DFT results

Ir8YSr3 (space group Cm, monoclinic), neutral vacant Ir site (VIr) (site 3 of 4), supercell of 36 atoms by DFT (r2SCAN) -> mean outward shift of the defect site's first shell of neighbours 0.072 Å, largest shift of a host atom 0.182 Å
AgRaLiAs2 (space group I-4m2, tetragonal), neutral vacant Ra site (VRa), supercell of 25 atoms by DFT (r2SCAN) -> mean outward shift of the defect site's first shell of neighbours -0.096 Å, largest shift of a host atom 0.342 Å
BiAgCaSr (space group F-43m, cubic), neutral Bi-on-Ca antisite defect (BiCa), supercell of 32 atoms by DFT (r2SCAN) -> mean outward shift of the defect site's first shell of neighbours 0.047 Å, largest shift of a host atom 0.132 Å
Ga2NiSc6 (space group P-62m, hexagonal), neutral vacant Sc site (VSc) (13-fold site), supercell of 27 atoms by DFT (r2SCAN) -> mean outward shift of the defect site's first shell of neighbours 0.002 Å, largest shift of a host atom 0.274 Å